low-density a-InGaZnO4 model with ρ = 4.75 g·cm⁻³, Ga atom (bonded to 4 O; 3.16 Å from the defect) at an O vacancy (charge +2; the missing O was bonded to 1 In and 2 Ga; nearest metals In at 2.0 Å, Ga at 2.7 Å, Ga at 3.0 Å, Ga at 3.2 Å and Ga at 3.7 Å) / r²SCAN (remark: such values missed their lab check; a learned potential made the glass; includes a lasting rearrangement of the glass) / quadrupole coupling C_Q of ⁷¹Ga: 22.0 MHz / field-gradient asymmetry η: 0.88